At the HLE16 level, MnBiO4 (I4_1/amd) shows a highest spin magnetic moment among all atomic sites of 2.385 Bohr magnetons.
According to GGA-PBEsol, Cu3Au-type MnNi3 has a highest spin magnetic moment among all atomic sites of 3.049 Bohr magnetons. Measurements on it find an ordered moment of 3.2 μB (for Mn, ordered alloy).
According to HSE, Ru replacing Si (RuSi) in Mg2SiO4 (magnesium orthosilicate) (Cmc2_1) (substitution level 1/6) (remark: doubtful: two programs disagree under PBEsol) has a highest spin magnetic moment among all atomic sites of 1.258 Bohr magnetons.
At the HSE level, a (10-10)-oriented film of CsVMo2O8 (approximately 15 Å thick) shows a highest spin magnetic moment among all atomic sites of 1.524 Bohr magnetons.